{"compound": "MgRbSb", "space_group": "P4/nmm, #129", "method": "PET-OMAD-S (machine-learned potential)", "volume [Å³ per atom]": 33}
{"compound": "CuPtZr4", "space_group": "I422, #97", "system": "ε_biax = +1% in the (100) plane", "method": "BEEF-vdW", "volume [Å³ per atom]": 20}
{"compound": "SrMg2PbTe4", "space_group": "P2/m", "method": "GGA-PBEsol", "density [g/cm³]": 5.876, "mean distance to the nearest neighbour [Å]": 3.040, "lattice constant a [Å]": 7.580, "lattice constant b [Å]": 4.394, "lattice constant c [Å]": 7.674, "β of the conventional cell [°]": 109.3}
{"compound": "Ta13Cu3", "space_group": "Amm2, #38", "system": "lattice fixed to that of Cu3Mo13", "method": "TM", "density of states within about 0.4 eV of the Fermi level [states/eV per atom]": 0.779}
{"compound": "Sr2TeSe2", "space_group": "I4/mmm", "method": "GLLB-SC", "computed smallest direct gap [eV]": 2.177}
{"compound": "nitrogen", "space_group": "C2/c, #15", "system": "P = 6 GPa", "method": "rev-vdW-DF2", "hole mass (harmonic mean over directions) [m_e]": 2.991}
{"compound": "AgGeBi2Te4", "space_group": "P2/m, #10", "system": "P = 2 GPa", "method": "optB88-vdW", "density of states within about 0.2 eV of the Fermi level [states/eV per atom]": 0.529}
{"compound": "PbAg2BeS4", "space_group": "I-42m, #121", "method": "MS2", "computed band gap [eV]": 0.0}